Computed values

- Ni4Ru (space group Immm), (001) surface plane, 12.4 Å film: r2SCAN-L density of states within about 0.2 eV of the Fermi level 1.391 states/eV per atom
- Cu2SrBaSi2, (11-20)-oriented film, about 8 Å thick: DFT-PBEsol density of states within about 0.2 eV of the Fermi level 0.854 states/eV per atom
- TaAu5 (space group C2/m), (100) surface, 6.0 Å film: HISS density of states within about 0.2 eV of the Fermi level 0.311 states/eV per atom
- NiPtW (space group I4mm), (110) surface plane, 9.6 Å film: vdW-DF3-opt2 density of states within about 0.2 eV of the Fermi level 0.927 states/eV per atom
- Zn4Ba3Ge2 (space group C2/m): SOGGA density of states within about 0.2 eV of the Fermi level 0.619 states/eV per atom
- Pt2CoFe (space group Cm), (010) surface plane, 5.4 Å film: vdW-DF-cx density of states within about 0.2 eV of the Fermi level 1.022 states/eV per atom, spin polarisation near the Fermi level -66.26 %, largest spin moment on one atom 3.154 μB
- SnRuLa (space group C2/m): hybrid DFT (HSE06) density of states within about 0.2 eV of the Fermi level 0.283 states/eV per atom
- Ag3Mg4Ge (space group R-3m): DFT-PBEsol density of states within about 0.2 eV of the Fermi level 0.296 states/eV per atom, shear modulus (Hill average) 21.95 GPa, Young's modulus (Hill average) 59.45 GPa, elastic constant C11 114.4 GPa, elastic constant C12 54.22 GPa, elastic constant C13 38.52 GPa
- AlLa2Si (space group P21/m), (110) surface plane, 10.0 Å film: AM05 density of states within about 0.2 eV of the Fermi level 0.757 states/eV per atom
- Ni2LaBaAs2 (space group P-3m1), (11-20) surface plane, 8.2 Å film: DFT (LDA) density of states within about 0.2 eV of the Fermi level 1.024 states/eV per atom
- TiWO4 (space group P21212), (100) surface plane, 11.6 Å film: DFT (r2SCAN) density of states within about 0.2 eV of the Fermi level 0.390 states/eV per atom
- Ga2CuPdBa (space group P4/nmm), (110) surface plane, 10.9 Å film: DFT-PBEsol density of states within about 0.2 eV of the Fermi level 0.552 states/eV per atom